Computed values

WAl₂ (Cmcm, No. 63)
functional: DFT (PBEsol)
volume: 14.9 Å³ per atom

In₂Al₅As₄Sb₃ (R3m, No. 160)
functional: HSE06 hybrid DFT
volume: 27.1 Å³ per atom

CaAlIn₅ (P4/mmm, No. 123)
functional: AM05
volume: 25.0 Å³ per atom

Ti₂Ag (I4/mmm, No. 139)
functional: LAK
volume: 18.1 Å³ per atom

Sc6YGaO12 (R-3)
functional: HSE06 hybrid DFT
volume: 12.0 Å³ per atom

BaSrNb₂O₆ (Fm3̄m, No. 225)
functional: HISS
volume: 13.2 Å³ per atom

SrPdAuSi2 (I-4m2), +2.4% uniaxial strain along [110]
functional: HSE06 hybrid DFT
volume: 19.3 Å³ per atom

InAlGa₂As₄ (Amm2, No. 38)
functional: HSE06 hybrid DFT
volume: 24.3 Å³ per atom